First-principles data

formula & space group & functional & remark & alloy formation enthalpy from the P21/m parent compounds CsLi$_2$Cl$_2$I and CsAg$_2$Cl$_2$I [meV atom⁻¹] \\
\hline
AgCl$_4$Cs$_2$I$_2$Li$_3$ & #1 & r²SCAN+D3(BJ)-ATM+SOC & doubtful: it includes the strain energy of another functional's geometry & 5.926 \\